Simulation summary

[r²SCAN] hexagonal Ca₂Mg₂CuP₃ (No. 194): nearest neighbours (Cu–P) = 2.39 Å, nearest neighbours (Mg–P) = 2.52 Å, nearest neighbours (Ca–P) = 2.98 Å
[r2SCAN+U+rVV10] monoclinic MnFeCl₅ (No. 15): nearest neighbours (Fe–Cl) = 2.21 Å, nearest neighbours (Mn–Cl) = 2.43 Å
[r²SCAN] rhombohedral BaMgPdAg (No. 160): nearest neighbours (Mg–Pd) = 2.73 Å, nearest neighbours (Mg–Ag) = 2.78 Å, nearest neighbours (Ba–Pd) = 3.29 Å
[r²SCAN] orthorhombic W₃CrB₂ (No. 42): nearest neighbours (B–B) = 2.32 Å, nearest neighbours (W–B) = 2.34 Å, nearest neighbours (Cr–B) = 2.35 Å
[r²SCAN] orthorhombic Pd₁₄CuAs (No. 38): nearest neighbours (Pd–As) = 2.54 Å, nearest neighbours (Pd–Cu) = 2.58 Å, nearest neighbours (Pd–Pd) = 2.68 Å
[r2SCAN+U] orthorhombic LiPdCrO₄ (No. 74): nearest neighbours (Li–O) = 1.96 Å, nearest neighbours (Cr–O) = 1.98 Å, nearest neighbours (Pd–O) = 2.01 Å
[r²SCAN] orthorhombic AgBiPtS₃ (No. 19): nearest neighbours (Pt–S) = 2.31 Å, nearest neighbours (Ag–S) = 2.48 Å, nearest neighbours (Bi–S) = 2.62 Å
[r2SCAN+rVV10] CaSnSe2F (P4/nmm): nearest neighbours (Ca–F) = 2.34 Å, nearest neighbours (Sn–Se) = 2.53 Å